Simulation summary

reaction Mo(C6H6)2* → Mo(cyclo[CCHCHCHCHCH])(C6H6)* + H* on Mo(110) precovered with 11.4 O per nm², slab area 1.75 × 10⁻¹⁴ cm² per cell / rev-vdW-DF2 (remark: the layer has a lower arrangement that the search missed; the barrier may be too high, as the path starts above the reactants' lowest state; the layer rearranges into a higher form than its reference, and a lower one may exist) / C-H distance in the transition state (breaking bond) 1.46 Å / magnitude of the transition state's imaginary frequency (rigid slab) 1102 cm-1 / net Bader charge on the adsorbate in the transition state 0.17 e / zero-point correction to the forward barrier -0.20 eV
surface reaction CH3C(CH)CH3(ads) → CH3C(C)CH3(ads) + H(ads) on the Mo/N-terminated (001) plane of β-Mo2N / rev-vdW-DF2 / C-H distance in the transition state (breaking bond) 1.60 Å / magnitude of the transition state's imaginary frequency (rigid slab) 696 cm-1 / net Bader charge on the adsorbate in the transition state -0.98 e / zero-point correction to the forward barrier -0.09 eV
H abstraction from adsorbed cyclopentadiene by the Ru(10-15) surface to form Cp(ads) and H(ads) / rev-vdW-DF2 / C-H distance in the transition state (breaking bond) 1.44 Å / magnitude of the transition state's imaginary frequency (rigid slab) 792 cm-1 / net Bader charge on the adsorbate in the transition state -0.27 e / zero-point correction to the forward barrier -0.14 eV
cyclo[C(O)CH2CHCHCHCHCH2CH]* + O* → cyclo[C(O)CH2CHCHCHCHCHCH]* + OH* on Cu(111) / rev-vdW-DF2 / C-H distance in the transition state (breaking bond) 1.31 Å / H-O distance in the transition state (forming bond) 1.35 Å / magnitude of the transition state's imaginary frequency (rigid slab) 1220 cm-1 / net Bader charge on the adsorbate in the transition state -1.41 e / zero-point correction to the forward barrier -0.15 eV
CHCHCHC(CH)CHC* dissociation to CCHCHC(CH)CHC* + H* at the (111) surface of rhodium / rev-vdW-DF2 / C-H distance in the transition state (breaking bond) 1.59 Å / magnitude of the transition state's imaginary frequency (rigid slab) 802 cm-1 / net Bader charge on the adsorbate in the transition state -0.79 e / zero-point correction to the forward barrier -0.14 eV
CH3C(CH3)N_ads → CH3C(CH2)N_ads + H_ads on silicon-terminated TaSi2(10-12) / rev-vdW-DF2 / C-H distance in the transition state (breaking bond) 1.51 Å / magnitude of the transition state's imaginary frequency (rigid slab) 1040 cm-1 / net Bader charge on the adsorbate in the transition state -1.32 e / zero-point correction to the forward barrier -0.19 eV
elementary step CH2CHCH2* → CH2CHCH* + H* on the Ni-terminated (100) surface of δ-Ni2Si (axes b < a < c) / rev-vdW-DF2 / C-H distance in the transition state (breaking bond) 1.99 Å / magnitude of the transition state's imaginary frequency (rigid slab) 341 cm-1 / net Bader charge on the adsorbate in the transition state -0.42 e / zero-point correction to the forward barrier -0.17 eV
CH3C(CH)NH2* dissociation to CH3C(C)NH2* + H* at the (0001) surface of cobalt / rev-vdW-DF2 / C-H distance in the transition state (breaking bond) 1.68 Å / magnitude of the transition state's imaginary frequency (rigid slab) 747 cm-1 / net Bader charge on the adsorbate in the transition state -0.54 e / zero-point correction to the forward barrier -0.12 eV
reaction cyclo[C(CHCH3)CCHCHCH]* → cyclo[C(CHCH3)CCCHCH]* + H* on Si-terminated NiSi2(111) / rev-vdW-DF2 / C-H distance in the transition state (breaking bond) 1.81 Å / magnitude of the transition state's imaginary frequency (rigid slab) 976 cm-1 / net Bader charge on the adsorbate in the transition state -2.21 e / zero-point correction to the forward barrier -0.20 eV
reaction CH2CNCH* + O* → CH2CNC* + OH* on the Ir(111) surface / rev-vdW-DF2 / C-H distance in the transition state (breaking bond) 1.41 Å / H-O distance in the transition state (forming bond) 1.23 Å / magnitude of the transition state's imaginary frequency (rigid slab) 1577 cm-1 / net Bader charge on the adsorbate in the transition state -1.11 e / zero-point correction to the forward barrier -0.15 eV
the reaction CH3CH2CH* → CH3CH2C* + H* on Al-terminated Al3Ta(110) / rev-vdW-DF2 / C-H distance in the transition state (breaking bond) 1.74 Å / magnitude of the transition state's imaginary frequency (rigid slab) 710 cm-1 / net Bader charge on the adsorbate in the transition state -2.05 e / zero-point correction to the forward barrier -0.15 eV
surface reaction CHNH2_ads → CNH2_ads + H_ads on IrAl(110), Al/Ir termination / rev-vdW-DF2 / C-H distance in the transition state (breaking bond) 1.30 Å / magnitude of the transition state's imaginary frequency (rigid slab) 274 cm-1 / net Bader charge on the adsorbate in the transition state -0.14 e / zero-point correction to the forward barrier -0.14 eV
the reaction CH2NC* + O* → CHNC* + OH* on Ni(111) / rev-vdW-DF2 / C-H distance in the transition state (breaking bond) 1.46 Å / H-O distance in the transition state (forming bond) 1.25 Å / magnitude of the transition state's imaginary frequency (rigid slab) 1606 cm-1 / net Bader charge on the adsorbate in the transition state -1.32 e / zero-point correction to the forward barrier -0.17 eV
the reaction C2H4* → CH2CH* + H* on Co/Si-terminated CoSi(100) / rev-vdW-DF2 / C-H distance in the transition state (breaking bond) 1.16 Å / magnitude of the transition state's imaginary frequency (rigid slab) 385 cm-1 / net Bader charge on the adsorbate in the transition state -0.67 e / zero-point correction to the forward barrier -0.09 eV
surface reaction CH3NCH_ads → CH3NC_ads + H_ads on RhAl(110), Al/Rh termination / rev-vdW-DF2 (remark: a much lower path may exist) / C-H distance in the transition state (breaking bond) 1.38 Å / magnitude of the transition state's imaginary frequency (rigid slab) 155 cm-1 / net Bader charge on the adsorbate in the transition state -0.32 e / zero-point correction to the forward barrier -0.16 eV
CHOH_ads → COH_ads + H_ads on aluminum-terminated Al3Ti(110) / rev-vdW-DF2 / C-H distance in the transition state (breaking bond) 1.55 Å / magnitude of the transition state's imaginary frequency (rigid slab) 749 cm-1 / net Bader charge on the adsorbate in the transition state -1.94 e / zero-point correction to the forward barrier -0.14 eV
surface reaction CH2NH_ads → CHNH_ads + H_ads on NiAl(110), Al/Ni termination / rev-vdW-DF2 / C-H distance in the transition state (breaking bond) 1.64 Å / magnitude of the transition state's imaginary frequency (rigid slab) 759 cm-1 / net Bader charge on the adsorbate in the transition state -1.20 e / zero-point correction to the forward barrier -0.15 eV
the reaction tmeda* → CH3N(CH3)CH2CHN(CH3)CH3* + H* on Al/Co-terminated CoAl(110), tmeda: tetramethylethylenediamine / rev-vdW-DF2 (remark: the barrier may be too low, as DFT didn't follow the whole path) / C-H distance in the transition state (breaking bond) 1.69 Å / magnitude of the transition state's imaginary frequency (rigid slab) 515 cm-1 / net Bader charge on the adsorbate in the transition state -0.26 e / zero-point correction to the forward barrier -0.18 eV
reaction C2H5* → CH3CH* + H* on Si-terminated ZrSi2(021) (axes c < a < b) / rev-vdW-DF2 / C-H distance in the transition state (breaking bond) 1.80 Å / magnitude of the transition state's imaginary frequency (rigid slab) 859 cm-1 / net Bader charge on the adsorbate in the transition state -1.16 e / zero-point correction to the forward barrier -0.17 eV